CeTl3 (Pm-3m): theory against experiment

Formation energy
- calculated, r²SCAN: -0.357 eV/atom
- measured: -42.97 kcal/mol, or -0.4658 eV/atom (formation enthalpy, AuCu3 type, 298 K, DTA)